Simulation summary

When NaLiAl2Te4 (I-4) is calculated with LDA, the theoretical smallest direct gap is 2.326 eV.
When Ga4N3P (#215) (keeping the Al4N3P lattice) is calculated with r²SCAN+D3(BJ)-ATM, the theoretical smallest direct gap is 0.184 eV.
When LuCoH6 (R-3m) (+2.25% biaxial strain in the (0001) plane, other dimensions held) is calculated with MS2, the theoretical smallest direct gap is 2.883 eV.
We ran r2SCAN on CsLaSe2O8 (#164) (keeping the CsLaS2O8 lattice) (remark: doubtful: two programs disagree under PBEsol) and found that its theoretical smallest direct gap is 5.080 eV.
We ran LMBJ on Cd4SSeTe2 (P-42m) (+6.75% shear strain between [001] and [100]) and found that its theoretical smallest direct gap is 1.536 eV.
When Ga2Al3PSb4 (#160) (applied [0001]–[11-20] shear of +4.5%) is calculated with optB86b-vdW (remark: doubtful: the gap is so narrow that the bands may be crossed or inverted), the theoretical smallest direct gap is 0.051 eV.
We ran optB88-vdW on Pt4S7Te (R3m) and found that its theoretical smallest direct gap is 0.869 eV.
We ran HSE12 on BeHg3TeS3 (#160) and found that its theoretical smallest direct gap is 1.554 eV.